Computed values

We ran PBEsol on HgZnTe2 [P-4m2] (-1.5% isotropic strain within the (001) plane) and found that its V/N is 31 A^3/atom.
When PtAu2 [P-3m1] is calculated with HSE12, the V/N is 17 A^3/atom.
When Zn5S2Se2Te [R3m] (+3% isotropic strain within the (10-10) plane) is calculated with r2SCAN+D3(BJ), the strain energy is 14.87 meV atom⁻¹ and the mean biaxial stress (tension positive) is 3.488 GPa.
When PtCu3 [R-3m] is calculated with SOGGA, the DOS within ~0.2 eV of E_F is 0.337 states/eV per atom and the ⟨v_F⟩ is 8.565 10⁵ m/s.